Computed values

rev-vdW-DF2 on r2SCAN+rVV10 geometries gives the reaction Ge-Se + NH3 → Ge-NH2 + H-Se of one molecule with one Ge-Se bond in amorphous GeSe2 network (at one 2.4 Å bond picked for a low product, with the attacked Ge bonded to 4 Se, and the leaving Se to 1 Se and 1 Ge at an angle of 108° to the bond) (remark: barely checked against measurements; a learned potential made the glass; probably about 0.2 eV too low, to judge by coupled cluster on molecules; the highest of 2 saddles; a higher saddle may lie on the way) a transition-state energy (relative to the free gas and the empty glass) of 0.45 eV and an activation barrier (from the molecule's lowest state beside the bond) of 0.24 eV.
PBE0-D3(BJ) on r2SCAN+rVV10 geometries predicts that the reaction Si-O + H2 → Si-H + H-O of one molecule with one Si-O bond in amorphous Hf2Si2O5N2 network (at one 1.63 Å bond picked for a low product, with the attacked Si bonded to 1 O and 3 N, and the leaving O to 1 Si and 2 Hf at angles of 123° and 126° to the bond) (remark: barely checked against measurements; a learned potential made the glass; probably about 0.2 eV too low, to judge by coupled cluster on molecules; the search is unsure in glasses with a metal; the highest of 2 saddles; a higher saddle may lie on the way) has a transition-state energy (relative to the free gas and the empty glass) of 3.31 eV and an activation barrier (from the molecule's lowest state beside the bond) of 3.57 eV.
r2SCAN on r2SCAN+rVV10 geometries gives the reaction Y-O + NH3 → Y-NH2 + H-O of one molecule with one Y-O bond in amorphous Y2O3 (at one 2.44 Å bond picked as typical, with the attacked Y bonded to 6 O, and the leaving O to 4 Y at angles of 100°, 106° and 142° to the bond) (remark: barely checked against measurements; a learned potential made the glass; other bonds change too; probably about 0.2 eV too low, to judge by coupled cluster on molecules; the search is unsure in glasses with a metal; the attacked bond doesn't fully break; counted from a lower form of the glass) a transition-state energy (relative to the free gas and the empty glass) of 1.74 eV.
rev-vdW-DF2 on r2SCAN+rVV10 geometries gives the reaction Si-N + HBr → Si-Br + H-N of one molecule with one Si-N bond in amorphous Si4O5N2 (at one 1.73 Å bond picked as typical, with the attacked Si bonded to 3 O and 1 N, and the leaving N to 3 Si at angles of 111° and 117° to the bond) (remark: barely checked against measurements; a learned potential made the glass; probably about 0.2 eV too low, to judge by coupled cluster on molecules; the highest of 2 saddles; the attacked bond doesn't fully break) a transition-state energy (relative to the free gas and the empty glass) of 1.98 eV and an activation barrier (from the molecule's lowest state beside the bond) of 2.36 eV.
HSE06-D3(BJ)//r2SCAN+rVV10 gives the etch step (*NH)SiF2(CH3) + HF(g) + NH3(g) → *NH2 + NH3(g) + SiF3(CH3)(g) (HF breaking the last Si-N back bond, with NH3 as the proton's relay) on single-silanol-terminated (101) surface of α-cristobalite SiO2 with a hydroxyl density of 4.9 nm⁻² (lateral cell size: 1.63 nm²) (remark: r2SCAN+rVV10 missed its lab check on barriers; a lower path may exist) a transition-state energy (relative to the separated reactants) of -1.05 eV and a reverse barrier (from an intermediate) of 0.26 eV.
rev-vdW-DF2 on r2SCAN+rVV10 geometries predicts that the reaction Si-O + HCl → Si-Cl + H-O of one molecule with one Si-O bond in amorphous SiO_x network with stoichiometry x = 1.5 (represented by Si44O66) (lowest identified by screening such bonds) (remark: barely checked against measurements; the glass is a bond-switching model; probably about 0.2 eV too low, to judge by coupled cluster on molecules) has a transition-state energy (relative to the free gas and the empty glass) of 0.21 eV.
PBE0-D3(BJ) on r2SCAN+rVV10 geometries predicts that the reaction Si-O + CH3OH → Si-OCH3 + H-O of one molecule with one Si-O bond in Si32C16O48H32 model of organosilicate glass (SiCOH) in which one bridge in four is CH2 (a single typical 1.62 Å bond between the attacked Si (bound to 3 O, 1 C) and the leaving O (bound to 2 Si, bond angle 143°)) (remark: barely checked against measurements; the glass is a bond-switching model; probably about 0.2 eV too low, to judge by coupled cluster on molecules; a higher saddle may lie on the way) has a transition-state energy (relative to the free gas and the empty glass) of 1.80 eV and an activation barrier (from the molecule's lowest state beside the bond) of 2.35 eV.
PBE0-D3(BJ) on r2SCAN+rVV10 geometries gives the reaction Si-O + NH3 → Si-NH2 + H-O of one molecule with one Si-O bond in amorphous HfSiO4 network (local geometry of one site picked for a low-energy final state: 1.59 Å bond from the attacked Si (4 O ligands) to the leaving O (bound to 1 Si and 1 Hf, 103° apart)) (remark: barely checked against measurements; a learned potential made the glass; probably about 0.2 eV too low, to judge by coupled cluster on molecules; the search is unsure in glasses with a metal; the highest of 2 saddles) a transition-state energy (relative to the free gas and the empty glass) of 0.72 eV and an activation barrier (from the molecule's lowest state beside the bond) of 1.09 eV.